{"formula": "Ru at a Σ = 13 (510)[001] symmetric tilt GB in face-centred cubic Cu", "case": "substituting for Cu 1.9 Å from the boundary plane, one solute atom per 0.98 nm²", "xc": "r²SCAN", "remark": "this method missed its lab check", "segregation energy relative to a substitutional site in bulk Cu (negative = favorable segregation) [eV]": 0.01}